Simulation summary

Within HSE06, BaAuSi [P63/mmc, hexagonal] is found to have a formation energy of -0.57 eV per atom.